Simulation summary

Y4Hf3ZrBi4 in C2/m
functional: PET-OMat-S (machine-learned potential)
formation energy per atom: -0.48 eV/atom

PdPtAgGa in I4/mmm, -1% biaxial strain in the (001) plane
functional: r2SCAN+D3(BJ)+SOC
average volume per atom: 14.9 A^3/atom

RuMn2Cr in Fm-3m, #225, lattice fixed to that of CrMn2Ni
functional: r2SCAN meta-GGA
remark: doubtful: a control may not isolate what it is meant to, or may not be quite as described; without LO-TO splitting
highest optical phonon frequency at Γ: 293 cm⁻¹

Ba3Mg2Cu2P4 in P-3m1
functional: r2SCAN meta-GGA
remark: doubtful: the gap is so narrow that the bands may be inverted
hole conductivity effective mass (directional harmonic mean): 0.234 m0

AlCu2Mo in P63/mmc, #194
functional: DFT (PBEsol)
density of electronic states g(E) within roughly 0.2 eV on either side of the Fermi level: 0.859 states/eV per atom
spin polarisation near the Fermi level: 31.52 %
shear modulus (VRH average): 53.45 GPa
Young's modulus (Voigt–Reuss–Hill average): 145.3 GPa
C11: 237.0 GPa
C12: 165.0 GPa

NbCrBa2S4O2 in I4/mmm, #139
functional: LAK
remark: not the ground state; doubtful: it includes the strain energy of another functional's geometry
formation energy per atom: -2.06 eV/atom

SnIn2TeO8 in Cmmm, #65, under an applied pressure of 4 GPa
functional: HSE06 hybrid DFT
computed band-gap energy: 2.75 eV

ScZrInGa in P4mm
functional: optB88-vdW
density of electronic states g(E) within roughly 0.2 eV on either side of the Fermi level: 0.984 states/eV per atom

BiIn4Sb2Se in I-42m, #121, (100) biaxial strain, ε = -1%
functional: DFT (PBEsol)
lowest zone-centre optic mode frequency (negative when imaginary): 27.65 cm⁻¹

CrV3B8 in P6/mmm, #191
functional: DFT (PBEsol)
formation energy per atom: -0.70 eV/atom

ZrSc7Bi4 in I-42m
functional: DFT (PBEsol)
bulk modulus K: 74 GPa

Al2Au3Ca in P6/mmm, #191
functional: r2SCAN+D3(BJ)-ATM
average volume per atom: 19.2 A^3/atom

Tl4SbBi3 in P-43m, #215
functional: HSE12s
remark: without LO-TO splitting
highest optical phonon frequency at Γ: 133 cm⁻¹

AuLa2LiO2Se2 in P-4m2, #115, (001) plane strained biaxially by +2.4%, remaining dimensions unchanged
functional: revPBE0
computed band-gap energy: 2.75 eV

AuPd2 in I4/mmm
functional: DFT (PBEsol)
bulk modulus K: 194 GPa

HfTaNb2C2 in P3m1, on the lattice of TiTaNb2C2
functional: WC
density of electronic states g(E) within roughly 0.2 eV on either side of the Fermi level: 0.637 states/eV per atom

GaAgSeTe in I212121, #24
functional: r2SCAN meta-GGA
shear modulus (VRH average): 16.74 GPa
Young's modulus (Voigt–Reuss–Hill average): 45.18 GPa
Hill-averaged Poisson ratio: 0.350
vL (polycrystal): 3.545 km s⁻¹
polycrystalline transverse sound velocity: 1.704 km s⁻¹

Ga7NAs6 in R3
functional: DFT (PBEsol)
lowest zone-centre optic mode frequency (negative when imaginary): 80.39 cm⁻¹

Mo3Ti in P4/mmm, #123
functional: DFT-LDA
formation energy per atom: -0.14 eV/atom

half-Heusler CoZrAs, (001) biaxial strain, ε = +2.4%
functional: DFT-LDA
average volume per atom: 16.1 A^3/atom

PNO2F6 in Cmmm
functional: HSE06+D3
cell parameter a: 6.484 angstrom
cell parameter along the c axis: 5.265 angstrom
ρ: 2.608 g/cm^3
average nearest-neighbor distance: 1.464 angstrom
d_min(P–first shell): 1.602 angstrom
longest P–X distance (X = first-shell neighbor): 1.617 angstrom

diiron silicide (Fe2Si) in P-3m1, #164, shear strain of +2.25% between the [0001] and [11-20] directions
functional: HSE06 hybrid DFT
net magnetic moment μ: 1.65 Bohr magnetons per atom

TaScSr2O6 in R-3, #148
functional: r2SCAN+D3(BJ)-ATM
electron effective mass: 0.76 m0

AgRhMo2 in Pmmm, #47
functional: HSE06 hybrid DFT
computed band-gap energy: 0.00 eV